Calculated properties

formula  space group  case  functional  γ_surf [J/m^2]
(100) orthorhombic ordered Ga₀.₅Al₀.₅P surface  Pmn2₁, orthorhombic  slab thickness = 3.8 Å  LDA  0.82
(110) monoclinic intermetallic Li₂ScAg₂ surface  C2/m, monoclinic  slab thickness = 10.4 Å  PBEsol  1.04